CuNbAl2 (P4/mmm) by DFT (PBEsol) => D(E) averaged from about 0.2 eV below to about 0.2 eV above E$_{F}$ 0.279 states/eV per atom, average band velocity magnitude at E$_{F}$ 5.745 10⁵ m/s, G$_{H}$ 91.89 GPa, Hill-averaged Young's modulus 228.2 GPa, elastic constant C$_{11}$ 248.5 GPa, elastic constant C$_{12}$ 97.89 GPa
BaAlCu$_{2}$ (R3m), on the lattice of BaMgCu2 by r²SCAN+D3(BJ) => D(E) averaged from about 0.2 eV below to about 0.2 eV above E$_{F}$ 0.657 states/eV per atom, average band velocity magnitude at E$_{F}$ 4.747 10⁵ m/s